Computed values

According to DFT-r2SCAN, Pd5AuP (P4/mmm) has a Drude plasma frequency of 4.12 eV, an rms Fermi velocity ⟨v_F²⟩^(1/2) of 4.90 ×10⁵ m/s, a resistivity–mean free path product (ρλ) of 15.5 ×10⁻¹⁶ Ω m², an ω_p,min of 3.52 eV, a maximum Drude plasma frequency of 4.39 eV and a product of resistivity and electron mean free path along the most favourable axis of 14.2 ×10⁻¹⁶ Ω m².